r²SCAN+rVV10 predicts that H$_2$Ca$_2$O$_3$ (P$\bar{3}$m1) (-0.8% uniaxial strain along [11-20]) has a mean transverse strain ε$_{trans}$ of 0.171 %. r2SCAN gives Pb2CGe (R3m) (+0.75% uniaxial strain along [0001]) a mean transverse strain ε$_{trans}$ of -0.193 %. r²SCAN+D3(BJ) gives 1T-TiS$_2$ (P$\bar{3}$m1) (+1% uniaxial strain along [0001]) a mean transverse strain ε$_{trans}$ of -0.081 %. HSE06 predicts that LiBSe$_2$ (I$\bar{4}$2d) (-0.5% uniaxial strain along [001]) has a mean transverse strain ε$_{trans}$ of 0.185 %.